Computed values

hydroxylated monoclinic ZrO2(-111), with 4.5 bridging OH per nm², surface Zr atom (bonded to 6 O, and to N of the adsorbate; 1.5 Å below the adsorbate-free surface's top heavy atom; one of 2 alike) beside intact adsorbed ZrCp(NMe2)3, coverage 0.75 per nm² | PBEsol ΔSCF on r2SCAN+rVV10 geometries (remark: its lab check passed, but had no case like this; partly dissociated, with a bond stretched by over 18%; its calibration, in a metal, may not carry over; a bond of the surface opens; less sure for a transition metal in a compound) | Zr 3d5/2 binding energy (referenced to the vacuum level of the adsorbate-free surface, calibrated to one measured line) 185.73 eV